Calculated properties

[revTPSS] ordered ZnS0.5Se0.5 in P-4m2, neutral Zn_S, 32-atom cell, from the pure elements (remark: doubtful: it includes the strain energy of another functional's geometry): formation energy E_f = 4.75 eV
[r2SCAN] ordered Zn0.25Cd0.75Se in P-43m, neutral V_Se, 32-atom cell, from the pure elements: formation energy E_f = 2.88 eV